| Compound | Symmetry | Case | Method | Input longitudinal modulus for the AMSET calculation [GPa] |
|---|---|---|---|---|
| NaScS2 | I41/amd | temperature: 300, bands: hse06, carriers: holes, doping: 19 | strained cells' stresses (r2SCAN) | 120 |
| InTlSe2 | R3m, rhombohedral | temperature: 600, carriers: electrons, doping: 19 | strained cells' stresses (r2SCAN+rVV10) | 78 |
| PbFCl-type ZrOS | - | temperature: 300, carriers: holes, doping: 19 | DFT-r2SCAN | 304 |
| La2O2Te | I4/mmm, tetragonal | temperature: 300, bands: hse06, carriers: holes, doping: 19 | strained cells' stresses (r2SCAN) | 119 |
| AlAuTe2 | Ibam, orthorhombic | temperature: 300, carriers: electrons, doping: 19 | strained cells' stresses (r2SCAN+D4) | 39 |
| spinel Hf3N4 | - | temperature: 300, bands: hse06, carriers: electrons, doping: 19 | strained cells' stresses (r2SCAN) | 367 |
| TiPb2GeO6 | I4mm, tetragonal | temperature: 300, bands: hse06, carriers: holes, doping: 19 | strained cells' stresses (r2SCAN+rVV10) | 170 |
| RhCoLi2S4 | P2/m, monoclinic | temperature: 300, bands: hse06, carriers: holes, doping: 19 | strained cells' stresses (r2SCAN) | 142 |